First-principles data

| Formula | System | Functional | Remark | Atom-projected weight of Ce at the conduction band edge EC [%] | Spin splitting at the bottom of the conduction band (E_minority − E_majority) [eV] |
|---|---|---|---|---|---|
| R3m InGaZnO₄ with 11.1% of the In atoms replaced by Ce (1.4×10²¹ cm⁻³) | Ga and Zn ordered into separate layers, periodic impurities in the neutral charge state, lattice vectors from r2SCAN before doping, SOC off | LAK on r2SCAN geometries | not checked against measurements; dopant states pin the Fermi level, so the carrier count is an estimate | 0.4 | 0.003 |